Computed values

[DFT-r2SCAN] HfTi2TaSi8 (Pm): ΔHf = -0.47 eV/atom
[DFT-PBEsol] trigonal ordered HgSe0.5Te0.5 (P3m1), +1% uniaxial strain along [11-20]: energy difference ΔE with respect to the unstrained lattice = 0.329 meV/atom, uniaxial stress (tension positive) = 0.353 GPa
[PBE+D4] orthorhombic ordered Zn0.5Cd0.5Se0.5Te0.5 (Pmm2), -1% uniaxial strain along [010]: cell volume per atom = 28.6 Å³/atom
[HSE06@PBE] orthorhombic Cs2 Te3 (Cmc2_1): calculated direct gap Eg,dir = 0.972 eV